First-principles data

TASK gives an O vacancy with 2 Al in place of 2 Hf beside it near the interface of monoclinic HfO2(001) on amorphous SiO2 (0.2 Å into the monoclinic HfO2 from interface 1) (remark: one site in one model; includes a wider rearrangement of the stack; the same calculation in HSE06 missed its lab check) an ε(-1/-2) − E_VBM (monoclinic HfO2) of 4.44 eV.